Calculated properties

At the PBE level, the (11-20) face of In3NPAs (#156) (d_slab = 8.0 Å) (remark: doubtful: it includes the strain energy of another functional's geometry) shows a surface energy of 0.3 J/m².

At the PET-OMat-S (machine-learned potential) level, the (11-20) face of CdHgZn3S5 (#160) (d_slab = 3.9 Å) shows a surface energy of 0.2 J/m².

According to LDA, the (110) surface of Li2AuGa (F-43m) (4.4 Å film) (remark: doubtful: it includes the strain energy of another functional's geometry) has a surface energy of 1.0 J/m².

At the PBEsol level, the (001) face of B20 RhGe (d_slab = 4.8 Å) shows a surface energy of 1.3 J/m².